{"compound": "the gas-phase dissociative electron attachment e⁻ + GaFBr2 → GaFBr + Br⁻", "method": "CCSD(T)//ωB97X-D3(BJ)", "remark": "not checked against measurements", "thermochemical threshold at 0 K [eV]": 0.29}
{"compound": "the reaction Ru(PhEt)* → Ru* + PhEt* on Ru(0001)", "system": "PhEt: ethylbenzene", "method": "rev-vdW-DF2", "remark": "DFT didn't follow the whole path", "d_TS(Ru-C), breaking bond [angstrom]": 2.61, "modulus of the imaginary harmonic frequency of the transition structure on a rigid slab [1/cm]": 57, "net Bader charge on the adsorbate in the activated complex [e]": -0.47, "ZPE correction to the forward barrier [eV]": -0.08}
{"compound": "amorphous In-Ga-Zn oxide (In:Ga:Zn = 10:1:1)", "system": "O atom (bonded to 4 In; 3.13 Å from the defect) at an O vacancy (charge 0; the missing O was bonded to 4 In; nearest metals In at 1.9 Å, In at 2.1 Å, In at 2.3 Å, In at 2.3 Å and In at 3.4 Å)", "method": "HSE06 on r2SCAN geometries", "remark": "such values missed their lab check; a learned potential made the glass", "¹⁷O C_Q [MHz]": -1.96}
{"compound": "InGaZnO4 quenched into the amorphous state at 3 K ps⁻¹", "system": "O atom (bonded to 1 In, 1 Ga and 1 Zn; 3.38 Å from the defect) at interstitial H (charge -1; as a hydroxyl; nearest metals Ga at 2.4 Å, Zn at 2.5 Å, Zn at 2.9 Å, Zn at 2.9 Å and Ga at 3.1 Å)", "method": "DFT-r2SCAN", "remark": "such values missed their lab check; a learned potential made the glass; metals trap two of the electrons, and in HSE06 such forms are almost never as stable as charge +1", "¹⁷O C_Q [MHz]": 4.55, "asymmetry parameter η of the electric field gradient tensor": 0.39}
{"compound": "ScSn2", "space_group": "I4_1/amd, tetragonal", "system": "r2SCAN structure", "method": "DFT-PBEsol", "ballistic conductance per unit area across the (001) plane [×10¹⁵ S/m²]": 0.290, "ballistic conductance per unit area across the (100) plane [×10¹⁵ S/m²]": 0.524, "ballistic conductance per unit area across the (110) plane [×10¹⁵ S/m²]": 0.509, "ballistic conductance per unit area across the (101) plane [×10¹⁵ S/m²]": 0.522, "ballistic conductance per unit area across the (111) plane [×10¹⁵ S/m²]": 0.508}
{"compound": "oxidative attack of aqueous HO2⁻ on the Si–H bond of SiHF2-H", "system": "3 further explicit waters, etchant at 1 mol/L, multistep oxidation", "method": "LC-ωPBE-D3(BJ)/SMD//B3LYP-D4", "remark": "this method missed its lab check", "ΔG(separated reactants → adduct Int4) at 25 °C [kJ mol⁻¹]": -46.1, "Gibbs energy of the fifth transition state relative to the separated reactants (H-O forms, Si-H breaks, O-O breaks and H transfer, 25 °C) [kJ/mol]": 50.2, "relative free energy of the product complex (PC) at 25 °C, with the sum of the isolated reactants set to zero [kJ mol⁻¹]": -505.6}
{"compound": "amorphous Al2O3 film surface with an areal OH density of 7.2/nm²", "system": "reaction O-H* + MoCl5 → O-MoCl4* + HCl at a full inhibitor layer of trichloro(propyl)silane (bound by Si(nPr)Cl3 + H* → SiC3H7Cl2* + HCl; 2.7 per nm²), less one molecule per cell,, 1.11 nm² cell", "method": "rev-vdW-DF2//r2SCAN+rVV10", "remark": "not checked against measurements; one patch of a glass that a learned potential made; the slab has a lower form", "apparent barrier (transition state vs. separated reactants) [eV]": -0.10, "E_a from the adsorbed state [eV]": 1.06, "transition-state energy difference between the inhibited and uninhibited surfaces (inhibited − uninhibited, each at its best site) [eV]": 0.91, "reaction energy with the products still adsorbed, referenced to the separated reactants [eV]": -0.76, "ΔE_rxn (separated reactants → separated products) [eV]": -0.77}
{"compound": "B–OH bond cleavage in gas-phase B(OH)", "method": "CCSD(T)//ωB97X-D3(BJ)", "remark": "not checked against measurements", "bond strength (BDE, 0 K) [eV]": 6.68}
{"compound": "amorphous SiO2 film surface with an areal OH density of 4.1/nm²", "system": "reaction O-H* + GaCl3 → O-GaCl2* + HCl, 1.45 nm² cell, gas at 10 Pa", "method": "transition-state theory on optB88-vdW//r2SCAN+rVV10", "remark": "r2SCAN+rVV10 missed its lab check on sticking probabilities; one patch of a glass that a learned potential made; the adsorbed and transition states count from slightly different forms of the surface; the reference surface relaxed to a lower form; the slab has a lower form", "Arrhenius E_a of the reaction from the adsorbed state at 250 °C [eV]": 0.68, "log10 of the rate constant from the adsorbed state in s⁻¹ at 250 °C": 5.3}
{"compound": "As–Os pair (neutral atoms, isolated)", "system": "lowest electronic state found, relative to the separate atoms", "method": "scalar-relativistic LDA", "remark": "not checked against measurements", "interatomic potential energy U(r) at r = 0.35 Å [eV]": 8590.7, "interatomic potential energy U(r) at r = 0.4 Å [eV]": 5859.9, "interatomic potential energy U(r) at r = 0.45 Å [eV]": 4128.8, "interatomic potential energy U(r) at r = 0.5 Å [eV]": 2959.4, "interatomic potential energy U(r) at r = 0.6 Å [eV]": 1543.7, "interatomic potential energy U(r) at r = 0.7 Å [eV]": 852.1}
{"compound": "near-interface O vacancy with added NH, for a-HfO2 on a-In2O3", "system": "2.0 Å into the amorphous HfO2 from interface 1", "method": "DFT-HSE06", "remark": "one site in one model; a lower structure may be missing; the passivant doesn't stay bonded at the defect; includes a wider rearrangement of the stack; not checked against measurements", "binding energy (positive if bound) relative to a free NH radical, charge +2 before and after [eV]": 2.41, "binding energy of NH relative to the isolated radical (Fermi energy at the a-In2O3 valence-band maximum, positive if favourable) [eV]": 6.07, "binding energy of NH relative to the free radical (Fermi energy at the centre of the band gap of amorphous In2O3, positive if favourable) [eV]": 4.03}
{"compound": "amorphous In-Ga-Zn oxide (In:Ga:Zn = 2:1:1)", "system": "In atom (neighbours O at 2.06, 2.14, 2.19, 2.28, 2.30 and 2.42 Å; nearest metal Zn at 3.03 Å), defect-free, quenched sample 4", "method": "LAK ΔSCF on r2SCAN geometries", "remark": "not checked against measurements; a learned potential made the glass", "In 3d chemical shift in binding energy, referenced to the average of all In sites in the defect-free film [eV]": 0.19}